r2SCAN+U gives FeCr(PO₄)₂ (space group R3) a n(O 2p) per atom summed over filled states of 5.1 and an occupied O 2p band center relative to the valence band maximum of -3.62 eV.
r2SCAN+U predicts that CuFe₂(P₂O₇)₂ (space group P2₁/c) has a n(O 2p) per atom summed over filled states of 5.1 and an occupied O 2p band center relative to the valence band maximum of -3.45 eV.